Within transition-state theory with Eckart tunneling on ωB97M-V//ωB97X-D3(BJ), the gas-phase ligand exchange Ti(CH3)2Cp2 + AlCl3 → Ti(CH3)2CpCl + AlCpCl2 (remark: not checked against measurements; a lower saddle may exist) is found to have a log10 P_rxn (per collision, T = 100 °C, high-pressure limit) of -8.8, a log10 P_rxn (per collision, T = 200 °C, high-pressure limit) of -8.2, a log10 P_rxn (per collision, T = 300 °C, high-pressure limit) of -7.7 and a log10 P_rxn (per collision, T = 400 °C, high-pressure limit) of -7.4.
Within r2SCAN ΔSCF on r2SCAN+rVV10 geometries, an N atom (in C2H7NSSb; bonded to 2 C and Sb; accepting an H bond from O) of the adsorbed product of the step O-Sb(NMe2)2* + H2S → O-Sb(NMe2)(SH)* + HNMe2 (earlier: Sb(NMe2)3 binds at O-H and loses NMe2 as HNMe2) on silanol-terminated SiO2 (α-cristobalite, (101) face) with 4.9 single ≡Si–OH sites per nm² (coverage 0.61 per nm²) (remark: not checked against measurements; the product may have lower forms) is found to have an initial-state part of the N 1s shift (relative to N bonded to 2 C and Sb in gaseous Sb(NMe2)3) of 1.54 eV.
An O atom (neighbours Zn at 1.97 Å (which has 3 O), Zn at 1.97 Å (4 O), In at 2.21 Å (6 O), Zn at 2.23 Å (5 O); 3.24 Å from the defect) at an O vacancy with one H 2.1 Å away (charge 0; as H on metal; the missing O was bonded to 4 Zn; the metals nearest to the vacant site are Zn at 1.9 Å, Zn at 2.0 Å, Zn at 2.1 Å, Zn at 2.4 Å and Zn at 2.7 Å) in indium zinc oxide (amorphous, 1 In per 5 Zn) was studied in HSE06 on r2SCAN geometries (remark: a learned potential made the glass; it may ionize in a larger cell; this form is never the stable one in HSE06), where its s-like net spin within the atom's PAW radius equals 0.004 electrons and its l = 1 projected spin population in the atom's PAW augmentation sphere equals 0.029 electrons.
Si-O bond breaking by OH⁻(aq) in a cluster model of hydrogen silsesquioxane (SiH3-OSiH3) (3 further explicit waters, etchant at 1 mol/L, associative path) was studied in LC-ωPBE-D3(BJ)/SMD//B3LYP-D4 (remark: this method missed its lab check), where its overall free-energy barrier ΔG‡ (25 °C, largest climb from the reactants or any earlier minimum) equals 33.8 kJ mol⁻¹ and its log10 of the per-bond transition state theory rate in s⁻¹ at 25 °C in 1 M etchant equals 6.9.